Calculated properties

## alpha-Al2O3 (R-3c), In on Al's site, net spin 1 μB at charge +1 and 0 μB at charge 0
HISS results
remark: such values missed their lab check
effective phonon energy at charge +1, +1/0 configuration coordinate: 52 meV
structural relaxation energy of the q = 0 state from the atomic positions of the q = +1 state: 1.61 eV
S (q = 0, from the q = +1 geometry): 24
effective phonon energy at charge 0, +1/0 configuration coordinate: 59 meV
emission linewidth at 0 K for electron capture by the +1 charge state: 0.80 eV

## complex of HfClF3 with SiF(CH3)3 formed when HfF4 and SiCl(CH3)3 exchange ligands in the gas phase, singlet
ωB97X-D3(BJ) results
S_rel (298 K, 1 bar, separated reactants as zero): -141.2 J/(mol K)
Σq_Hirshfeld (atoms of reactant 1): -0.11 e

## GaN(0001), with NH2 on three in four of the top Ga atoms and NH3 on the rest, etch step *Ga + *NH2 + HCl(g) → *Ga-Cl + NH3(g) (HCl turning NH2 into NH3), 1.05 nm² cell
r²SCAN+rVV10 results
remark: not checked against measurements; the polar slab has an unscreened field
minimum ΔE_rxn over the sites sampled (separated reactants → separated products): -1.33 eV
energy of reaction from the isolated reactants to the adsorbed products, without desorption: -0.80 eV

## rock-salt SrO with 2 Ba for Sr in 16 formula units, one quasi-random cell, stress-free, space group Fmmm, pseudocubic axes a ≤ b ≤ c, single domain at 0 K and fixed strain
r²SCAN+rVV10 with PBEsol's Born charges and ε∞ results
remark: not checked against measurements
εr along c between E = −1 and +1 MV/cm: 20.4
induced polarization along c at 1 MV/cm: 1.72 μC cm⁻²
energy storage density at 1 MV/cm along c: 0.87 J/cm³

## gas-phase ligand-exchange reaction NbH3Cl2 + SiH4 → NbH4Cl + SiH3Cl
r²SCAN-D4//ωB97X-D3(BJ) results
remark: not checked against measurements; the saddle lies below the separated products
enthalpy of activation at 298 K (singlet pathway, from separated reactants): 67.0 kJ mol⁻¹

## HI(ads) + O(ads) → OH(ads) + I(ads) on Si-terminated HfSi(210) (axes b < c < a)
r²SCAN+rVV10//rev-vdW-DF2 results
remark: the same calculation in rev-vdW-DF2 missed its lab check
Ea relative to separately adsorbed reactants: 0.30 eV

## Cl-terminated Si(100)-(2×1) with 3.4 Cl per nm² replaced by F, one impact of a neutral 25 eV Ar atom, incident along the normal, aimed at a point 0.1 Å from the highest Si atom, on a line that passes 0.58 Å from F 1.5 Å above the top and 0.10 Å from Si at the top, slab at 0 K, depths below the host's highest atom, negative above it
r²SCAN molecular dynamics results
remark: one trajectory, not a mean
shortest projectile–atom distance in the 43.3 fs snapshot: 2.40 Å
shortest projectile–atom distance in the 63.8 fs snapshot: 2.35 Å
shortest projectile–atom distance in the 144.5 fs snapshot: 2.90 Å
shortest projectile–atom distance in the 210.5 fs snapshot: 3.45 Å
shortest projectile–atom distance in the 240.5 fs snapshot: 3.70 Å
shortest projectile–atom distance in the 301 fs snapshot: 4.11 Å

## clean hexagonal La2O3(0001), C atom (in C5H7O2; bonded to O and 2 C; one of 2 alike) of reacted acetylacetone (enol) (split into C5H7O2 (on La) and H (on O)), coverage 0.83 per nm²
r²SCAN+rVV10 results
remark: other products may be lower
C–O bond length: 1.27 Å
d_min(C–C): 1.41 Å
largest bonded C–C distance: 1.50 Å
perpendicular height above the outermost heavy atom of the adsorbate-free substrate: 2.2 Å

## β-Si3N4(0001) slab capped with 6.0 NH2/nm² and 6.0 NH/nm², etch step (*N)SiF3 + HCl(g) + NH3(g) → *NH + NH3(g) + SiClF3(g) (HCl breaking the last Si-N back bond, with NH3 as the proton's relay; once the site has reacted with 2 HF), 1.50 nm² cell
r²SCAN+rVV10 results
remark: a proton is already shared or passed in the adsorbed state
ZPE correction to the activation energy from the adsorbed state: -0.03 eV
zero-point correction ΔE_ZPE to the adsorption energy of the co-adsorbed reactant pair: 0.26 eV

## InF3(01-12), reaction In* + 3 F* + 2 iPrOH(g) → In vacancy + InF(OiPr)2(g) + 2 HF(g) at a top In atom (originally bonded to 6 F), 1.17 nm² cell
rev-vdW-DF2//r²SCAN+rVV10 results
remark: r2SCAN+rVV10 missed its lab check on which materials etch
overall reaction energy per atom removed: 4.66 eV

## a shorted capacitor of wurtzite Al0.67Sc0.33N (0001) between Ru(0001) electrodes, 8 cation planes thick, ordered alloy with zigzag chains of the rarer cation, hcp Ru strained to fit the film, abrupt single-domain model, with 1/3 N added for each outermost cation at its top interface
PBEsol on r²SCAN+rVV10 geometries results
remark: not checked against measurements
average electron barrier of the two contacts, poled up minus poled down: -0.17 eV
energy difference between the two polarisation directions (upward minus downward): -1.11 J/m2

## Ru substituting for W at the tetragonal WSi2(110)/N-terminated TiN(111) coincidence interface, one solute atom per 0.71 nm², matched at 4:9 surface cells, rotated by 0.2°, TiN strained by 1.2% and 0.4%
GGA-PBEsol results
remark: not checked against measurements; an idealized interface, with no sites tried inside the TiN
energy of the solute at its most stable segregation site minus that on a substitutional site in bulk WSi2: -1.38 eV

## indium zinc oxide (amorphous, 1 In per 3 Zn), mean spectrum of 56 random O atoms, defect-free, 1 eV broadening, energy scale calibrated to ZnO's measured peak
r²SCAN with half a core hole results
remark: such values missed their lab check; a learned potential made the glass
X-ray absorption onset E_onset at the O K edge (0.25 Mb criterion): 531.62 eV
absorption-weighted mean photon energy ⟨E⟩ at the O K edge from 528 to 548 eV: 538.66 eV
E_peak of the O K-edge absorption (single peak): 534.8 eV

## cubic boron nitride, Co_{B}, neutral, 2 unpaired electrons
r²SCAN results
remark: rough, as its electronic state depends on the k-points; the force constants are rough
harmonic cobalt–nitrogen stretch constant for the 4 closest nitrogen atoms: 20.3 eV/Å²

## wurtzite ZnO (P63mc), Sb on Zn's site, charge +2, 1 unpaired electron, no free-carrier scattering, 1e20 defects/cm³
PBEsol (partly with r²SCAN force constants) + T-matrix and Boltzmann transport results
remark: the same calculation in r2SCAN missed its lab check on dopants that give free carriers; leaves out scattering by the defect's spin or reorientation
mean inverse phonon lifetime at 1.5 THz from the defect mass difference alone: 1.2 ns⁻¹
mean inverse phonon lifetime at 2 THz from the defect mass difference alone: 6.9 ns⁻¹
mean inverse phonon lifetime at 3 THz from the defect mass difference alone: 21 ns⁻¹
mean inverse phonon lifetime at 4 THz from the defect mass difference alone: 15 ns⁻¹

## unmodified β-Ga2O3(010) surface, reaction Ga* + 3 HCl(g) + en(g) → Ga vacancy holding 3 H + GaCl3(en)(g) (en = ethylenediamine) at a top Ga atom (originally bonded to 3 O), 1.37 nm² cell
rev-vdW-DF2//r²SCAN+rVV10 results
remark: not checked against measurements; the surface is metastable, as it has a lower form
overall reaction energy per atom removed: -5.21 eV

## gaseous GaMe3(PMe3), name: trimethyl(trimethylphosphine)gallium
binary-encounter-Bethe (BEB) theory on G0W0 levels//ωB97X-D3(BJ) results
remark: this method missed its lab check
maximum total electron-impact ionization cross section: 27.0 Å²

## gaseous Si(CH2tBu)Cl3, name: trichloro(neopentyl)silane
CCSD(T)//ωB97X-D3(BJ) results
AEA: 0.25 eV

## ZnO (P63mc) with As on 2.78% of the Zn sites (1.2×10²¹ cm⁻³), periodic array of neutral dopants, at the undoped r2SCAN lattice, site symmetry m, no spin-orbit coupling
r²SCAN results
remark: not checked against measurements; another form is close in energy, and other methods may prefer it
EF − EC: 0.978 eV

## the reaction Ir(CH2CHCH2)(CO)3* + O* → Ir(CO)3* + CH2CH(CH2)O* on Ir(211) precovered with 7.7 O per nm², 1.82 nm² cell
r²SCAN+rVV10//rev-vdW-DF2 results
remark: the same calculation in rev-vdW-DF2 missed its lab check on clean surfaces' barriers; an adsorbed state may be short-lived; it may split as it lands; an earlier saddle may be higher
Ea relative to separately adsorbed reactants: 1.36 eV

## amorphous hydrogenated silicon with 10 at.% hydrogen content (simulated as H12Si108), reaction Si-H + NH3 → Si-NH2 + H2 of one molecule with one Si-H bond, at one 1.5 Å bond picked as typical, with the attacked Si bonded to H at 1.50, Si at 2.30, Si at 2.32 and Si at 2.32 Å, and the leaving H to 1 Si
r²SCAN+rVV10 results
remark: a learned potential made the glass; the highest of 2 saddles
theoretical electronic gap of the cell at k = 0 in the transition state (TS): 0.79 eV

## reaction Rh(hfac)(CO)2* + O* → Rh(hfac)(CO)* + CO2* on Rh(211) precovered with 5.6 O per nm², 1.78 nm² cell, hfac: hexafluoroacetylacetonate
harmonic transition-state theory on optB88-vdW//rev-vdW-DF2 results
remark: the same calculation in rev-vdW-DF2 missed its lab check on clean surfaces' barriers; the layer rearranges into a higher form than its reference, and a lower one may exist; the barrier may be too high, as the path starts above the reactants' lowest state; the barrier may be too low, as DFT didn't follow the whole path; may be too fast, as any rise to the separated fragments isn't counted
log₁₀(k1/s⁻¹), forward step, per site with θ = 1 for each adsorbed reactant, T = 200 °C: -4.0
log₁₀(k1/s⁻¹), forward step, per site with θ = 1 for each adsorbed reactant, T = 300 °C: -1.0
log₁₀(k1/s⁻¹), forward step, per site with θ = 1 for each adsorbed reactant, T = 400 °C: 1.0

## amorphous In-Ga-Zn oxide (In:Ga:Zn = 2:3:1), In atom (bonded to 6 O; 2.77 Å from the defect) at interstitial H (charge -1; as a hydroxyl; nearest metals Ga at 2.3 Å, Ga at 2.4 Å, In at 2.7 Å, In at 2.8 Å and In at 3.0 Å)
r²SCAN results
remark: such values missed their lab check, which had only other elements; a learned potential made the glass; metals trap two of the electrons, and in HSE06 such forms are almost never as stable as charge +1; includes a lasting rearrangement of the glass
QCC C_Q for In-115: -194 MHz
EFG tensor asymmetry: 0.24

## gas-phase dissociation GaH(NMe2)2 → GaH(NMe2) + NMe2
CCSD(T)//ωB97X-D3(BJ) results
remark: not checked against measurements
dissociation energy at 0 K: 3.32 eV